Ag6AuIn2 (C2/m, #12) was studied in r2SCAN+SOC, where its density of states within about 0.4 eV of the Fermi level equals 0.270 states/eV per atom.
A neutral As antisite on the In site (site 3 of 4) in AlAs3In4P2 (Imm2, #44) (30-site supercell, all Δμ = 0 relative to the elemental phases) was studied in r2SCAN+D3(BJ), where its formation energy equals 2.27 eV.
Within HISS, the AuSbSnTe3 (010) surface (P21/m, #11) (4.3-Å-thick slab) is found to have a calculated smallest direct gap of 1.431 eV.
Within DFT-PBEsol, a substitutional Br impurity at the O site (4-fold site) in alpha-zinc orthovanadate (sublattice concentration 1/16) is found to have a substitution energy of 3.59 eV.
S substituting for F in PtAgF6 (R-3) (1 in 24) was studied in DFT-PBEsol, where its density of states within about 0.4 eV of the Fermi level equals 0.645 states/eV per atom.
Within DFT-PBEsol, a substitutional Sr impurity at the Ba site in BaInPt4 (F-43m, #216) (sublattice concentration 1/4) is found to have a density of states within about 0.4 eV of the Fermi level of 0.379 states/eV per atom.
Within WC, the GaSc2Zn (110) surface (Fm-3m, #225) (4.7-Å-thick slab) (remark: doubtful) is found to have a density of states within about 0.2 eV of the Fermi level of 1.188 states/eV per atom.
Within DFT-PBEsol, the Al3PtTi2 (010) surface (Cmmm, #65) (12.0-Å-thick slab) is found to have a surface energy of 2.03 J/m².
the Nb5S2 (110) surface (I4/mmm, #139) (4.7-Å-thick slab) was studied in DFT-r2SCAN, where its density of states within about 0.2 eV of the Fermi level equals 0.986 states/eV per atom.
AgAl2CuSe8Zn4 (Cm, #8) was studied in PET-OMat-S+D3(BJ) (machine-learned potential), where its bulk modulus equals 61 GPa.
The (100) surface of Ba3Al2Sn2 (Immm) (9.1 Å film) was studied in DFT-r2SCAN, where its work function equals 2.86 eV.
Within DFT (LDA), CaP2Ru2 (I4/mmm, #139) is found to have a density of states within about 0.4 eV of the Fermi level of 0.308 states/eV per atom.
W2SeTe3 (Cm) was studied in rVV10 (remark: without LO-TO splitting), where its highest zone-center phonon frequency equals 249 cm⁻¹.
Within DFT-r2SCAN, neutral N at an interstitial site in AgAuMg2 (P4/mmm, #123) (32-site supercell, all Δμ = 0 relative to the elemental phases) is found to have a formation energy of 0.63 eV.
AsMnRu2 (Fm-3m, #225) was studied in DFT-r2SCAN, where its density of states within about 0.2 eV of the Fermi level equals 0.574 states/eV per atom, its mean Fermi velocity equals 3.380 10⁵ m/s, its spin polarisation near the Fermi level equals 91.39 % and its largest spin moment on one atom equals 3.617 μB.
Within r2SCAN+SOC, a neutral Au vacancy (9-fold site) in BaAu3Si (I4mm) (25-atom cell) is found to have a density of states within about 0.4 eV of the Fermi level of 0.374 states/eV per atom.